{"formula": "GePN3", "sg": "P21", "xc": "r2SCAN", "computed E_gap [eV]": 4.43}
{"formula": "Rb3KRe2O9", "sg": "P6_3/mmc", "xc": "r2SCAN", "computed E_gap [eV]": 2.39}